Computed values

## low-density a-InGaZnO4 model with ρ = 4.75 g·cm⁻³, O atom (bonded to 2 In and 1 Zn; 3.36 Å from the defect) at an O vacancy holding one H (charge +1; as H on metal; the missing O was bonded to 2 In and 1 Ga; nearest metals Ga at 1.7 Å, In at 2.1 Å, Zn at 3.3 Å, In at 3.4 Å and In at 3.6 Å)
LAK on r²SCAN geometries results
remark: such values missed their lab check; a learned potential made the glass; includes a lasting rearrangement of the glass
¹⁷O quadrupole coupling C_Q (eQV_zz/h): -4.33 MHz